Calculated properties

| Compound | Space group | Theory | Mean electron mass [electron masses] |
|---|---|---|---|
| ordered Cd₀.₂Mg₀.₅Hg₀.₃S₀.₈Te₀.₁Se₀.₁ | Pm | PBE+D3(BJ) | 0.15 |
| In3Se2S | Cm | r2SCAN+D3(BJ) | 0.14 |